{"compound": "RbNp(SO4)2", "space_group": "P21/c", "method": "DFT-r2SCAN", "C11 [GPa]": 43.6, "C12 [GPa]": 26.4, "C13 [GPa]": 25.8, "C22 [GPa]": 60.8, "C23 [GPa]": 18.8, "C33 [GPa]": 56.6}
{"compound": "Ba4AuGa intermetallic", "space_group": "C2/c", "method": "DFT-r2SCAN", "theoretical band gap with SOC [eV]": 0.00}